Computed values

HSE06 run on orthorhombic HgCu₂SiSe₄ (space group Pmn2₁, no. 31), Nb substituting for Si, substitution level 1/4 (remark: doubtful) finished: computed largest energy gap near the Fermi level = 0.688 eV
HSE06 run on monoclinic ordered GeSe₀.₇₅Te₀.₂₅ (space group P2₁/m, no. 11) (remark: doubtful: it includes the strain energy of another functional's geometry) finished: E_f = -0.15 eV per atom
r2SCAN run on tetragonal Al₄PtNiCo₄Ir₂Ti₄ (space group I4̄2m, no. 121) finished: total magnetic moment per atom = 0.37 μ_B/atom
HSE06 run on orthorhombic PbCsIBr₂ (space group Cmc2₁, no. 36) finished: computed energy gap = 3.57 eV
HSEsol+SOC run on orthorhombic Zn₃Cd₂S₃Se₂ (space group Imm2, no. 44), (100)-oriented surface, thickness t = 7.9 Å finished: computed smallest valence-to-conduction band gap at the same k-point = 2.671 eV
PBEsol run on Rh3Pt (space group P63/mmc), neutral Pt vacancy, 24-atom cell finished: electronic DOS in a window of about ±0.4 eV centered on the Fermi energy = 1.718 states/eV per atom
PBEsol run on Ba5Al5P (space group P-6m2), neutral P-on-Al antisite (6-fold site), 44-atom cell finished: electronic DOS in a window of about ±0.4 eV centered on the Fermi energy = 0.458 states/eV per atom
LDA run on benitoite-type BaSi₄O₉, Pt substituting for Si (6-fold site), substitution level 1/8 (remark: doubtful: it includes the strain energy of another functional's geometry) finished: energy of substitution = 7.59 eV
vdW-DF run on tetragonal NbVO₄ (space group P4̄2₁m, no. 113), (100)-oriented surface, thickness t = 4.7 Å finished: ionization energy = 5.21 eV
r2SCAN run on rhombohedral Sn₂GaNiO₆ (space group R3, no. 146) finished: cell volume per atom = 11.4 Å^3/atom
r2SCAN run on SrMg3La2 (space group P4/mmm), (110) surface, 8.4 Å film (remark: doubtful) finished: electronic DOS in a window of about ±0.2 eV centered on the Fermi energy = 1.143 states/eV per atom
HSE06 run on rhombohedral Mo₂W₂Ta (space group R3̄m, no. 166), (101̄1)-oriented surface, thickness t = 11.2 Å finished: electronic DOS in a window of about ±0.2 eV centered on the Fermi energy = 0.518 states/eV per atom
HSEsol run on cubic PdCo₃N (space group Pm3̄m, no. 221), In substituting for Pd, substitution level 1/8 finished: electronic DOS in a window of about ±0.4 eV centered on the Fermi energy = 0.229 states/eV per atom, near-EF spin polarization = -59.81 %, cell spin magnetic moment = 45.12 μB, maximum spin magnetic moment on a single atom = 2.041 μB
TASK run on hexagonal AlPt₅ (space group P6̄2m, no. 189), (101̄0)-oriented surface, thickness t = 12.4 Å finished: WF = 5.01 eV
r2SCAN+rVV10 run on ScMnF5 (space group C2/c), neutral F interstitial, 28-atom cell, from the pure elements finished: defect formation enthalpy ΔHf = -3.25 eV
PBEsol run on Pd5Si (space group Cmcm), neutral Pd vacancy (next to 10 Pd and 3 Si), 36-atom cell, Pd-rich finished: defect formation enthalpy ΔHf = 1.62 eV